DFT results

formula, system, method, remark, ¹⁷O C_Q [MHz]
amorphous 2:1:1 indium-gallium-zinc oxide, "O atom (bonded to 1 In, 1 Ga and 1 Zn; 3.30 Å from the defect) at interstitial H (charge -1; as a hydroxyl; nearest metals Ga at 2.4 Å, In at 2.7 Å, In at 2.9 Å, Zn at 2.9 Å and In at 3.1 Å)", LAK on r2SCAN geometries, "such values missed their lab check; a learned potential made the glass; the structure isn't a minimum in HSE06; it may ionize in a larger cell; metals trap two of the electrons, and in HSE06 such forms are almost never as stable as charge +1; includes a lasting rearrangement of the glass", 2.85
InGaZnO₄ with an amorphous structure, "O atom (bonded to 1 In and 3 Zn; 3.23 Å from the defect) at an O vacancy holding one H (charge -1; as H on metal; the missing O was bonded to 1 In and 2 Ga; nearest metals Ga at 1.5 Å, Zn at 1.6 Å, Zn at 2.3 Å, Ga at 2.5 Å and Ga at 3.0 Å)", HSE06 on r2SCAN geometries, "such values missed their lab check; a learned potential made the glass; metals trap two of the electrons, and in HSE06 such forms are almost never as stable as charge +1", -1.83